First-principles data

* bare In0.5Ga0.5As(110), Cl atom (bonded to Hf, and to Ga of the surface) of intact adsorbed HfCl4, coverage 0.69 per nm²: r2SCAN+rVV10 (remark: the alloy is an ordered stand-in) bonded Cl–Hf distance 2.50 Å, interatomic distance of the Cl-Ga bond (adsorbate to substrate) 2.50 Å, Δz above the uppermost heavy atom of the adsorbate-free surface 1.2 Å